Calculated properties

According to r2SCAN+rVV10, La4ZnTe3 (space group Cmmm) has an absorption of a small sphere in water (400 to 700 nm) of 19 μm²/μm³ and an absorption of a small sphere in water (700 to 1350 nm) of 12 μm²/μm³.

At the r2SCAN+rVV10 level, the Ca-Zn-Bi compound Ca5Zn2Bi5 (space group C2/m, no. 12) shows an absorption of a small sphere in water (400 to 700 nm) of 12 μm²/μm³ and an absorption of a small sphere in water (700 to 1350 nm) of 4.4 μm²/μm³.

At the r2SCAN level, the Au-Zn-Bi compound Au5ZnBi (space group P4/mmm, no. 123) shows an absorption of a small sphere in water (400 to 700 nm) of 19 μm²/μm³ and an absorption of a small sphere in water (700 to 1350 nm) of 2.1 μm²/μm³.

According to r2SCAN, the Sc-Pd compound Sc2Pd3 (space group Cmcm, no. 63) has an absorption of a small sphere in water (400 to 700 nm) of 20 μm²/μm³ and an absorption of a small sphere in water (700 to 1350 nm) of 8.8 μm²/μm³.

At the r2SCAN level, Ba6Sr2RhAu (space group Fm-3m) shows an absorption of a small sphere in water (400 to 700 nm) of 38 μm²/μm³ and an absorption of a small sphere in water (700 to 1350 nm) of 9.0 μm²/μm³.

According to r2SCAN, the Mg-Ir compound MgIr (space group C2/m, no. 12) has an absorption of a small sphere in water (400 to 700 nm) of 9.2 μm²/μm³ and an absorption of a small sphere in water (700 to 1350 nm) of 4.3 μm²/μm³.

At the r2SCAN level, MgCu3Ga3 (space group R-3) shows an absorption of a small sphere in water (400 to 700 nm) of 10 μm²/μm³ and an absorption of a small sphere in water (700 to 1350 nm) of 8.4 μm²/μm³.

According to r2SCAN, the Nb-W-Ir compound NbWIr2 (space group P4/mmm, no. 123) has an absorption of a small sphere in water (400 to 700 nm) of 8.5 μm²/μm³ and an absorption of a small sphere in water (700 to 1350 nm) of 6.0 μm²/μm³.

At the r2SCAN level, the Ba-Sc-Zn compound BaScZn2 (space group P4/mmm, no. 123) shows an absorption of a small sphere in water (400 to 700 nm) of 23 μm²/μm³ and an absorption of a small sphere in water (700 to 1350 nm) of 7.3 μm²/μm³.

According to r2SCAN, the Cr-Ru-Al compound CrRu4Al3 (space group I4/mmm, no. 139) has an absorption of a small sphere in water (400 to 700 nm) of 11 μm²/μm³ and an absorption of a small sphere in water (700 to 1350 nm) of 2.8 μm²/μm³.

At the r2SCAN level, the Y-Mg-Ag compound Y5MgAg4 (space group P4/mmm, no. 123) shows an absorption of a small sphere in water (400 to 700 nm) of 31 μm²/μm³ and an absorption of a small sphere in water (700 to 1350 nm) of 8.3 μm²/μm³.

At the r2SCAN level, the calcium bismuth palladium oxide Ca2BiPdO6 (space group P21/c, no. 14) shows an absorption of a small sphere in water (400 to 700 nm) of 13 μm²/μm³ and an absorption of a small sphere in water (700 to 1350 nm) of 6.9 μm²/μm³.